With HSE06-D3(BJ) on r2SCAN+rVV10 geometries, we obtain for one H2O molecule on free-standing monolayer h-BN with a divacancy (dissociated and chemisorbed) (remark: bonds of the sheet break open; one such state, which may not be the lowest) a calculated Γ-point band gap (70-atom sheet supercell) of 5.65 eV.